Mg2CdZnSe4 (P-4m2), +1% biaxial strain in the (110) plane / r2SCAN meta-GGA / lowest optical phonon at the zone centre (negative if imaginary): 43.30 cm⁻¹ / mean electronic relative permittivity: 5.215 / long-wavelength refractive index (mean over directions): 2.284